compound & case & theory & remark & thermochemical onset at 0 K [eV] \\
\hline
gas-phase dissociative ionization e⁻ + Mg(SiMe3)2 → Mg(SiMe3)⁺ + SiMe3 + 2 e⁻ & - & r2SCAN-D4//ωB97X-D3(BJ) & not checked against measurements & 7.92 \\
gas-phase dissociative electron attachment e⁻ + ZnMe(NC4H8) → Zn(NC4H8)⁻ + CH3 & ligand: pyrrolidino & CCSD(T)//ωB97X-D3(BJ) & not checked against measurements & 1.86 \\
gas-phase dissociative ionization e⁻ + CuCp(CO) → Cu(CO)⁺ + Cp + 2 e⁻ & - & CCSD(T)//ωB97X-D3(BJ) & not checked against measurements; a large triples correction & 10.77 \\
gas-phase dissociative electron attachment e⁻ + SeCl(NHtBu) → Se(NHtBu)⁻ + Cl & - & B2GP-PLYP-D3(BJ)//ωB97X-D3(BJ) & not checked against measurements & 1.16 \\
gas-phase dissociative ionization e⁻ + SiBr(NMe2)3 → SiBr(NMe2)2 + NMe2⁺ (rearranged) + 2 e⁻ & - & ωB97M-V//ωB97X-D3(BJ) & not checked against measurements & 9.99 \\
the gas-phase dissociative ionization e⁻ + MgCp(NHtBu) → MgCp + NHtBu⁺ (rearranged) + 2 e⁻ & - & B2GP-PLYP-D3(BJ)//ωB97X-D3(BJ) & not checked against measurements & 8.23 \\
gas-phase dissociative electron attachment e⁻ + InCl2(NEtMe) → InCl(NEtMe) + Cl⁻ & - & CCSD(T)//ωB97X-D3(BJ) & not checked against measurements & 0.23 \\
electron-impact ionization of the gaseous tetrahydrofuran adduct of Pt(CO)$_{2}$ with loss of neutral THF, giving Pt(CO)$_{2}$⁺ and 2 electrons & thf: tetrahydrofuran & PBE0-D3(BJ)//ωB97X-D3(BJ) & not checked against measurements & 9.32 \\
the gas-phase dissociative ionization e⁻ + Hf(MeCp)(NMe2)2 → Hf(MeCp)(NMe2) + NMe2⁺ (rearranged) + 2 e⁻ & - & r2SCAN-D4//ωB97X-D3(BJ) & not checked against measurements; a ground state's spin is unsure & 9.89 \\
the gas-phase dissociative electron attachment e⁻ + Ti(NMe2)3(OSiH3) → Ti(NMe2)2(OSiH3) + NMe2⁻ & - & ωB97M-V//ωB97X-D3(BJ) & not checked against measurements & 2.73 \\
gas-phase dissociative electron attachment e⁻ + Sc(NH2)(OEt)2 → Sc(OEt)2 + NH2⁻ & - & B2GP-PLYP-D3(BJ)//ωB97X-D3(BJ) & not checked against measurements & 3.58 \\
e⁻ + GaCl$_{2}$(hmds) → GaCl$_{2}$⁻ + hmds (gas-phase DEA) & hmds: bis(trimethylsilyl)amido & B2GP-PLYP-D3(BJ)//ωB97X-D3(BJ) & not checked against measurements & 1.10 \\
gas-phase dissociative ionization e⁻ + YPhCl2 → YPhCl + Cl⁺ + 2 e⁻ & - & CCSD(T)//ωB97X-D3(BJ) & not checked against measurements & 18.25 \\
gas-phase dissociative electron attachment e⁻ + NbCl5(OMe2) → NbCl4(OMe2)⁻ + Cl & - & PBE0-D3(BJ)//ωB97X-D3(BJ) & not checked against measurements & 0.67 \\
the gas-phase dissociative electron attachment e⁻ + SePhCl → SePh + Cl⁻ & - & ωB97M-V//ωB97X-D3(BJ) & not checked against measurements & -1.10 \\
gas-phase ion-pair formation e⁻ + RhH(chd) → Rh(chd)⁺ + H⁻ + e⁻ & chd: 1,3-cyclohexadiene & CCSD(T)//ωB97X-D3(BJ) & not checked against measurements; some of this molecule's thresholds have a large triples correction & 8.10 \\